{"compound": "Cs2Cd(SeO3)2", "space_group": "R-3m", "method": "r²SCAN", "bulk modulus divided by modulus of rigidity": 2.20, "longitudinal sound velocity v_L [km s⁻¹]": 3.70, "speed of sound (transverse waves) [km s⁻¹]": 1.97, "average speed of sound [km s⁻¹]": 2.20, "Debye characteristic temperature [K]": 246, "κ_ph,min [W m-1 K-1]": 0.60}
{"compound": "Mg2WPt9", "space_group": "P4/mmm", "method": "r²SCAN", "remark": "metallic, and in good metals electrons carry most of the heat", "bulk modulus divided by modulus of rigidity": 2.28, "longitudinal sound velocity v_L [km s⁻¹]": 4.48, "speed of sound (transverse waves) [km s⁻¹]": 2.36, "average speed of sound [km s⁻¹]": 2.63, "Debye characteristic temperature [K]": 317, "κ_ph,min [W m-1 K-1]": 0.83}
{"compound": "double perovskite Y2CoMnO6", "method": "r2SCAN+U", "bulk modulus divided by modulus of rigidity": 2.22, "longitudinal sound velocity v_L [km s⁻¹]": 7.21, "speed of sound (transverse waves) [km s⁻¹]": 3.82, "average speed of sound [km s⁻¹]": 4.27, "Debye characteristic temperature [K]": 572, "κ_ph,min [W m-1 K-1]": 1.7}
{"compound": "orthorhombic CaAgPO4", "space_group": "#63", "method": "r²SCAN", "bulk modulus divided by modulus of rigidity": 2.44, "longitudinal sound velocity v_L [km s⁻¹]": 5.97, "speed of sound (transverse waves) [km s⁻¹]": 3.07, "average speed of sound [km s⁻¹]": 3.44, "Debye characteristic temperature [K]": 438, "κ_ph,min [W m-1 K-1]": 1.2}